{"formula": "bixbyite indium(III) oxide", "sg": "No. 206", "case": "point defect C(O), q = -1, spin S = 1/2", "xc": "DFT-HSE06", "distance from C to In (the 4th nearest In) [Å]": 2.36, "stretching force constant between C and In (the 4th nearest In) [eV/Å²]": 2.2}
{"formula": "zinc-blende InAs", "sg": "F-43m", "case": "C on As's site, charge -1", "xc": "DFT-PBEsol", "distance from C to In (the 4 nearest In) [Å]": 2.26}